Calculated properties

## adsorbate-free Pd(111) surface, ordered monolayer of the thiol C8H18S (R-SH → RS* + ½ H2, R = octyl), coverage 4.36 molecules nm⁻², 2 per surface cell
optB88-vdW on rev-vdW-DF2 geometries results
remark: not checked against measurements; r2SCAN+rVV10's magnetism here may be an artefact
reaction energy per molecule (from the uncoated surface and the gas, negative if favourable): -2.36 eV

## adsorbate-free Rh(111) surface, ordered monolayer of the phosphonic acid C12H24F3O3P (R-PO(OH)2 → RPO3H* + ½ H2, R = 12,12,12-trifluorododecyl), coverage 4.6 molecules nm⁻², 2 per surface cell
rev-vdW-DF2 results
remark: this kind of calculation missed its lab check
monolayer thickness (from the uncoated surface's top atom to the molecules', not counting H): 17.3 Å

## CHCHCHCHCCH2C* dissociation to CHCCHCHCCH2C* + H* at the (100) surface of iridium
harmonic transition-state theory on RPBE//rev-vdW-DF2 results
log10 of the forward rate constant in s⁻¹ (200 °C): 12.1
log10 of the forward rate constant in s⁻¹ (300 °C): 12.2
log10 of the forward rate constant in s⁻¹ (400 °C): 12.3
log10 of the backward rate constant in s⁻¹ (300 °C, per site at unit coverages): 5.8

## reaction TaBr5* + Al* -> TaBr4* + AlBr* on aluminum-terminated Al3Ta(110) precovered with 17.2 Al/nm², cell cross-section 1.4 nm^2
harmonic transition-state theory on RPBE//rev-vdW-DF2 results
remark: the saddle has no imaginary mode on a rigid slab; may be too fast, as any rise to the separated fragments isn't counted
log10 of the forward rate constant in s⁻¹ (200 °C, per site at unit coverages): 8.1
log10 of the forward rate constant in s⁻¹ (300 °C, per site at unit coverages): 8.8
log10 of the forward rate constant in s⁻¹ (400 °C, per site at unit coverages): 9.3

## clean MgO(100), etch step NF3(g) → F (on 1 Mg) + NF2 (on 3 Mg and 1 O), with the surface's O-Mg and Mg-O parted (NF3 breaking its N-F bond), supercell cross-section 1.41 nm²
transition-state theory on rev-vdW-DF2//r²SCAN+rVV10 results
remark: not checked against measurements
log10 of the rate of crossing the barrier in s⁻¹ (from the gas at 1 Torr, per free site, 25 °C): -8.9
log10 of the rate of crossing the barrier in s⁻¹ (from the gas at 1 Torr, per free site, 250 °C): -4.1
log10 of the rate of crossing the barrier in s⁻¹ (from the gas at 1 Torr, per free site, 600 °C): -1.3
log10 of the rate constant of crossing the barrier in s⁻¹ (from the adsorbed state, 25 °C): -1.0
log10 of the rate constant of crossing the barrier in s⁻¹ (from the adsorbed state, 250 °C): 5.0

## monoclinic hafnia, lanthanum at the hafnium position adjacent to lithium in an interstitial position, charge +2, spin 1, about C1 symmetry, nucleus: O with 2 Hf at 2.05 to 2.10 Å, 1 O at 2.10 Å and 1 La at 2.35 Å, 3.31 Å from the atom with the most spin
DFT-HSE06 results
principal ¹⁷O hyperfine value (smallest in size): 10.8 MHz
principal ¹⁷O hyperfine value (middle in size): 11.6 MHz
principal ¹⁷O hyperfine value (largest in size): -108 MHz
core-polarization part of the isotropic ¹⁷O hyperfine coupling: 34.1 MHz

## Hg-doped InAs (F-43m, 2.8×10²⁰ cm⁻³, 1.56% of In sites substituted), periodically arranged neutral dopants, cell fixed to the undoped r2SCAN+rVV10 one
DFT-r2SCAN results
remark: not checked against measurements
mean linear lattice strain if the cell were freed: -0.009 %
linear lattice strain per dopant density: -0.33 Å³
theoretical change in the band gap from the dopants' lattice strain alone: 0.001 eV

## a shorted capacitor of polar (Pca21) Hf0.5Zr0.5O2 (001) between Ta-ended TaN(111) electrodes, 8 cation planes thick, ordered alloy, rock-salt TaN strained to fit the film, abrupt single-domain model, polarization counted from cubic fluorite, with 1 O added for each outermost cation at its top interface, polarized toward the top interface
RPBE on r²SCAN+rVV10 geometries results
remark: not checked against measurements; an electrode reconstructed
out-of-plane electric field in the film (negative if it opposes the polarization): -1.5 MV/cm

## HfZrO4 in Pc, F on O's site next to F on O's site, polar orthorhombic phase, Hf and Zr in alternate (001) planes, charge -1, spin 1/2, on the O site with 1 Hf and 2 Zr at a mean 2.11 Å and the O site with 1 Hf and 2 Zr at a mean 2.11 Å, about C1 symmetry, nucleus: Zr with 5 O at 2.17 to 2.80 Å and 2 F at 2.20 to 2.32 Å, with the most spin
r²SCAN on HSE06 geometries results
remark: hardly checked against measurements for such a metal; this charge is never the stable one; much of the isotropic part may be the PAW potential's error; the isotropic part is numerically unsure by about 3 MHz; the orbital term is left out, and may be large; the isotropic part lacks core polarization; in a test radical the isotropic part was over 25% off the all-electron value
isotropic ⁹¹Zr hyperfine coupling a: -3.32 MHz

## two-Al-backed O dangling-bond trap near the amorphous Al2O3/single-layer MoS2 interface, 1.6 Å into the amorphous Al2O3 from interface 1, total charge 0, reaction: O-H + H′2 → O-H′ + HH′
RPBE results
remark: one path at one site in one model; an end point may not be fully relaxed; the path dips below its start; not checked against measurements
reaction energy (final less initial state): 0.01 eV

## slab of orthorhombic Hf0.5Zr0.5O2 between the (001) faces of two tungsten electrodes, with a further 6.0 O atoms per square nanometre, O atom (bonded to 1 Al at 1.84 Å, 2 Zr at 2.12 to 2.29 Å and 1 W at 2.31 Å; bonded to the added Al; 1.4 Å outside the electrode's outer plane that the polarization points towards) at Al on W's site (0.6 Å outside the electrode's outer plane that the polarization points towards) in a stack
r²SCAN ΔSCF results
remark: atoms' shifts narrowly missed their lab check; one small model of the interface; the stack has a lower, rebuilt form; the shift's zero is unsure by a few tenths of an eV
core-level O 1s binding-energy shift (relative to the mean line 3 to 5.5 Å from the metal in the orthorhombic Hf0.5Zr0.5O2 without the defect): -0.05 eV

## amorphous In-Ga mixed oxide with a molar In-to-Ga ratio of 1:1, In atom (bonded to 5 O; 3.71 Å from the defect) at an O vacancy (charge +2; the missing O was bonded to 3 Ga; nearest metals Ga at 2.0 Å, Ga at 2.2 Å, Ga at 2.3 Å, Ga at 3.2 Å and In at 3.5 Å)
LAK on r²SCAN geometries results
remark: such values missed their lab check, which had only other elements; a learned potential made the glass
quadrupole coupling C_Q of ¹¹⁵In: 190 MHz

## bare Si(100), with buckled dimers (p(2×2)), band of the antisymmetric N-C stretch of CH3 bonded to N (one mode per cell) at the reacting site after the step SiMe3(NMe2) → SiMe3* + NMe2*, 1.2 nm² cell
rev-vdW-DF2 results
remark: the product may have lower forms
harmonic wavenumber: 1161 cm-1

## amorphous In-Ga mixed oxide with a molar In-to-Ga ratio of 1:5, Ga atom (neighbours O at 1.85, 1.89 and 1.93 Å; H at 1.55 Å; nearest metal Ga at 3.06 Å; 1.55 Å from the defect) at interstitial H (charge -1; as H on metal; nearest metals Ga at 1.6 Å, Ga at 2.9 Å, In at 3.4 Å, In at 3.4 Å and Ga at 3.5 Å)
LAK on r²SCAN geometries results
remark: such values missed their lab check; a learned potential made the glass; usually not the lowest form at this charge; the sign means little, as η is near 1
quadrupole coupling C_Q of ⁷¹Ga: -20.9 MHz
field-gradient asymmetry η: 0.97

## Nb_W substitutional defect in amorphous W4N, averaged over sites
DFT-r2SCAN results
remark: not checked against measurements; a learned potential made the glass; sites were chosen for an easy hop of the host's atom
barrier to hop into a neighbouring W vacancy: 0.55 eV

## aqueous cleavage of the Si-O bond of Si(CH3)2-O in the ring Si(CH3)2O(SiH2O)3 (a cluster model of a low-k organosilicate) by water (helped by H3PO4), 3 additional explicit water molecules, 1 M etchant, direct pathway without adduct formation
ωB97M-V/SMD//B3LYP-D4 results
remark: this method missed its lab check
gas-phase electronic part of the Gibbs energy barrier at 25 °C: 61.3 kJ/mol
continuum solvation part of the Gibbs energy barrier at 25 °C: -15.4 kJ/mol
zero-point part of the Gibbs energy barrier at 25 °C: 0.9 kJ/mol
thermal enthalpy part of the Gibbs energy barrier at 25 °C: 1.5 kJ/mol
entropic (-TΔS) part of the Gibbs energy barrier at 25 °C: 56.1 kJ/mol

## a-In–Ga–Zn–O with cation ratio In:Ga:Zn = 2:1:1, O atom (neighbours Ga at 1.85 Å (which has 3 O), Zn at 1.93 Å (5 O), In at 2.07 Å (5 O); 2.33 Å from the defect) at an O vacancy (charge 0; the missing O was bonded to 1 In and 2 Ga; nearest metals Ga at 1.1 Å, Ga at 1.7 Å, In at 2.6 Å, In at 3.0 Å and Zn at 3.3 Å)
r²SCAN with a full core hole results
remark: such values missed their lab check; a learned potential made the glass
shift of the onset of the O K-edge absorption (relative to the same atom without the defect): -1.05 eV
shift of the centroid of the O K-edge absorption (relative to the same atom without the defect): 0.53 eV

## hydroxylated α-cristobalite SiO2(101) (single silanols, 4.9 OH/nm²), band of the bend of OH bonded to Si (2 modes per cell) at the reacting site before the step O-HfI3* + NH3 → O-HfI2(NH2)* + HI (earlier: HfI4 binds at O-H and loses I as HI), supercell cross-section 1.6 nm²
r²SCAN+rVV10 results
remark: not checked against measurements
infrared intensity (per cell, field normal to the surface): 120 km/mol

## free-standing 2H-WSe2 monolayer with P at the W site
r²SCAN+rVV10+SOC results
remark: such values missed their lab check
transition level above valence band (-1/-2): 2.03 eV
transition level below conduction band (-1/-2): -0.62 eV
transition level relative to the vacuum level (-1/-2): -3.06 eV

## CO adsorbed on bare β-Si3N4(10-10), coverage 0.76 per nm², intact
r²SCAN+rVV10 results
remark: a bond of the surface opens
shortest bond from adsorbate C to surface N: 1.44 Å
largest change in C-O bond length on adsorption: 0.063 Å

## sulfur-doped germanium (Fd-3m) with a substitutional dopant concentration of 6.8×10²⁰ cm⁻³ (1.56 at.%), regularly spaced neutral dopants, constrained to the pristine r2SCAN cell, no SO coupling, CBM assigned to the L point
TASK on r²SCAN geometries results
remark: not checked against measurements; its carriers are neither clearly free nor bound
energy of the conduction valley at Γ relative to the band edge (undoped host): -0.077 eV
energy of the conduction valley at 0.81 of the way from Γ to X relative to the band edge (undoped host): 0.439 eV
change on doping in the energy of the conduction valley at 0.81 of the way from Γ to X relative to the band edge: 0.178 eV

## gaseous ZrEtCl2, name: dichloro(ethyl)zirconium
G0W0@ωB97X-D3(BJ)//ωB97X-D3(BJ) results
remark: not checked against measurements
binding energy of occupied level 1 (counted from the highest, with levels of like energy grouped): 6.9 eV
binding energy of occupied level 2 (counted from the highest, with levels of like energy grouped): 9.5 eV
binding energy of occupied level 3 (counted from the highest, with levels of like energy grouped): 11.7 eV
binding energy of occupied level 4 (counted from the highest, with levels of like energy grouped): 11.9 eV
binding energy of occupied level 5 (counted from the highest, with levels of like energy grouped): 12.4 eV
binding energy of occupied level 6 (counted from the highest, with levels of like energy grouped): 12.9 eV

## gaseous Zn(CH2Ph)Cl, name: (benzyl)chlorozinc
binary-encounter-Bethe (BEB) theory on G0W0 levels//ωB97X-D3(BJ) results
remark: not checked against measurements
total electron-impact ionization cross section at 10 eV: 0.398 Å²
total electron-impact ionization cross section at 12 eV: 1.33 Å²
total electron-impact ionization cross section at 15 eV: 4.00 Å²
total electron-impact ionization cross section at 20 eV: 8.88 Å²
total electron-impact ionization cross section at 30 eV: 15.9 Å²
total electron-impact ionization cross section at 50 eV: 21.7 Å²

## α-Al2O3(0001) (hydroxylated, bridging OH: 15.3 nm⁻²), band of the O-H stretch of hydrogen-bonded OH bonded to two Al (one mode per cell) at the reacting site after the step O-H* + HfCl4 → O-HfCl3* + HCl, supercell cross-section 1.4 nm²
rev-vdW-DF2 results
remark: not checked against measurements; the product may have lower forms
infrared intensity (per cell, field normal to the surface): 62 km/mol

## V_O + 2H defect close to the a-SiO2/1L-MoS2 interface, 1.8 Å from interface 1 on the amorphous SiO2 side
HISS results
remark: one site in one model; shallow levels aren't counted
stable charge across the gap of monolayer MoS2: 0.00 e

## transition state of the gas-phase reaction Hf(MeCp)2(CH3)2 + Si(OH)(CH3)(OSiH3)2 → Hf(OSi(CH3)(OSiH3)2)(MeCp)2(CH3) + CH4, singlet path; second reactant: a molecular model of a silanol beside a methyl; surface modeled: a low-k organosilicate
ωB97X-D3(BJ) results
Hf-C distance (breaking bond): 2.52 Å
Hf-C Mayer bond order (breaking bond): 0.73
H-O distance (breaking bond): 1.06 Å
H-O Mayer bond order (breaking bond): 0.59
Hf-O distance (forming bond): 2.33 Å
Hf-O Mayer bond order (forming bond): 0.34

## clean InAs(001) with the β2(2×4) reconstruction, reaction Si2H6(g) → SiH3* + SiH3* (dissociative adsorption) at the two atoms of one dimer (bare As and bare As), outermost-layer dimer, 2.96 nm² slab cell
HSE06-D3(BJ)//r²SCAN+rVV10 results
remark: not checked against measurements
adsorption energy before reaction (negative if bound): -0.56 eV
reaction energy (from the separated reactants to the product): 0.02 eV

## rutile SnO2 in P42/mnm, In on Sn's site next to In on Sn's site, charge +1, spin 3/2, about C1 symmetry, nucleus: Sn with 6 O at 2.01 to 2.17 Å, 3.79 Å from the atom with the most spin
r²SCAN on HSE06 geometries results
remark: a lower, rearranged state exists; a state with opposed spins is lower; the ground state is unsure
net spin on the atom (in its Voronoi cell): -0.007 electrons

## Al2O3/Ge(001) interface, O atom (bonded to 2 Al at 1.87 to 1.90 Å and 1 Ge at 1.91 Å; 3.4 Å from the defect's centre; 1.3 Å into the amorphous Al2O3 from the interface) at a Ge dangling bond (backed by three Ge) with N in place of the Ge (charge -1; spin moment 1 μB; 1.1 Å into the Ge from the interface) in a stack
DFT-HSE06 results
remark: one small model of the interface
intrinsic-atomic-orbital (IAO) charge of O (ground state): -0.85 e

## monoclinic ZrO2 in P21/c, Mg on Zr's site next to a vacancy of O, charge +1, spin 1/2, on the O site with 3 Zr at a mean 2.09 Å, about C1 symmetry, nucleus: Zr with 7 O at 2.04 to 2.28 Å, 4.64 Å from the atom with the most spin
r²SCAN on HSE06 geometries results
remark: this charge is never the stable one; the isotropic part is numerically unsure by about 3 MHz; the isotropic part lacks core polarization; in a test radical the isotropic part was over 25% off the all-electron value
isotropic ⁹¹Zr hyperfine coupling a: -3.16 MHz

## amorphous Si:H at 10 at.% H concentration (cell composition H12Si108), reaction Si-H + HCl → Si-Cl + H2 of one molecule with one Si-H bond, at one 1.49 Å bond picked as typical, with the attacked Si bonded to 2 H and 2 Si, and the leaving H to 1 Si, in the product
r²SCAN+rVV10 results
remark: a learned potential made the glass
distance from the attacked Si to the molecule's Cl: 2.10 Å

## gaseous PtMe2, name: dimethylplatinum
binary-encounter-Bethe (BEB) theory on G0W0 levels//ωB97X-D3(BJ) results
remark: not checked against measurements
peak total electron-impact ionization cross section: 15.0 Å²
electron energy at the peak of the ionization cross section: 69 eV